First-principles data

Compound	Symmetry	Theory	Result
ThN2	Immm	r2SCAN	density 9.81 g/cm³; cohesive energy 6.36 eV/atom
rhombohedral ThNF	R-3m, rhombohedral	optB86b-vdW	density 9.38 g/cm³; energy above competing phases -110 meV/atom
tetragonal Mg4ReN5	I4, tetragonal	PBEsol	density 5.77 g/cm³
orthorhombic MgIn2Se4	Cmcm, orthorhombic	r2SCAN+rVV10	density 4.71 g/cm³; cohesive energy 3.43 eV/atom